First-principles data

Formula; Symmetry; Functional; Result
Al2 Cu1 Na1 Si1; P4/nmm, no. 129; DFT-r2SCAN; volume 17 Å³/atom
Ba3Sr2Sc4NbO13; P-1; DFT-r2SCAN; "density 5.17 g/cm³; energy above competing phases 71 meV/atom; cohesive energy 6.36 eV/atom"